Computed values

formula; system; functional; remark; result
the aqueous oxidation of the Si-Si bond of SiH(NH2)2-SiH3 (a cluster model of silicon-rich nitride) by H2O2; 3 further explicit waters, etchant at 1 mol/L, multistep oxidation; LC-ωPBE-D3(BJ)/SMD//B3LYP-D4; "this method missed its lab check; the change with temperature is unreliable; rough, as its top isn't a saddle"; log₁₀(k_TST/s⁻¹) per bond (80 °C, [etchant] = 1 M) 3.0
neutral Ge–Si bond hydrolysis in GeH2(SiH3)–SiH3 (SiGe cluster model) in water; +4 explicit H2O, pure H2O, direct, no adduct; r²SCAN-D4/SMD//B3LYP-D4; "this method missed its lab check; the change with temperature is unreliable; a structure keeps a stray imaginary mode; ωB97M-V's barriers for Ge and SiGe are far above those from measured etch rates"; "log10(k_Eyring/s⁻¹) per bond at 80 °C in pure water -17.8; log10(k_Eyring/s⁻¹) per bond at 160 °C in pure water -13.5"
the aqueous cleavage of the Ge-O bond of Ge(OH)3-OSiH3 (a cluster model of SiGe's oxide) by OH⁻; 4 further explicit waters, etchant at 1 mol/L, associative path; PBE0-D3(BJ)/SMD//B3LYP-D4; "this method missed its lab check; the change with temperature is unreliable"; log₁₀(k_TST/s⁻¹) per bond (80 °C, [etchant] = 1 M) 8.5
aqueous cleavage of the Si-O bond of a Si(OH)-O corner of the Si4O6 cage, with H on the other corners (cluster model of SiO2), by H3PO4; 3 additional explicit water molecules, 1 M etchant, associative mechanism; r²SCAN-D4/SMD//B3LYP-D4; "this method missed its lab check; the change with temperature is unreliable"; "log₁₀(k_TST/s⁻¹) per bond (80 °C, [etchant] = 1 M) 4.7; log₁₀(k_TST/s⁻¹) per bond (160 °C, [etchant] = 1 M) 4.1"